ordered Cs0.5Na0.5CuSe2 (space group P-421m) by r2SCAN+rVV10 -> theoretical minimum direct energy gap 0.96 eV